compound & symmetry & case & functional & result \\
\hline
AsOFCl2 & P2_1/c & pressure: 1 GPa & r2SCAN+D3(BJ) & a-axis lattice constant 9.229 Å; b lattice parameter 5.565 Å; cell parameter along the c axis 9.046 Å; mass per unit volume 2.905 g/cm³; mean nearest-neighbour distance 1.828 Å; shortest O–X distance (X in the first shell) 1.619 Å \\
Y2GeCl2 & R-3m & - & RPA@r2SCAN & formation energy from the elements -1.88 eV per atom \\
Ag2InSeS2 & Cc & biaxially strained by +3% in the (001) plane, cell otherwise fixed & WC & theoretical band gap E_g 0.00 eV \\
alpha-Mg2C3 & - & - & PBEsol & conduction-band effective mass 0.46 m_0 \\
ordered ScTe0.5S0.5 & P4/mmm & - & r2SCAN-L & electronic DOS in a window of about ±0.2 eV centered on the Fermi energy 0.710 states/eV per atom; mean Fermi speed 5.294 10⁵ m/s \\
In2GaAlP4 & P3m1 & - & PBEsol & V/N 22.8 Å³ per atom \\
L12 PtNi3 & Pm-3m & +2% biaxial strain in the (111) plane, other dimensions held & PBEsol+DMFT & largest long-lived d-shell local moment in the paramagnetic state 0.351 μB; instantaneous d-shell moment (maximum over sites) 1.059 μB; quasiparticle mass enhancement 1/Z 2.087 \\
HfZr5C3N3 & Cm & biaxially strained by -3.6% in the (001) plane, cell otherwise fixed & PBEsol & theoretical band gap E_g 0.00 eV \\
HfPdCu & I4mm & - & PBEsol & formation energy from the elements -0.54 eV per atom \\
Y3Co4As4 & Immm & - & r2SCAN+rVV10 & formation energy from the elements -0.85 eV per atom \\
LaYAl2O6 & P4/mmm & - & DD-RSH-CAM & theoretical minimum direct band gap 6.090 eV \\
IrTe6Br3 & R-3c & uniaxial strain ∥ [0001]: +1.5%, transverse dimensions constant & rev-vdW-DF2 & theoretical minimum direct band gap 1.065 eV \\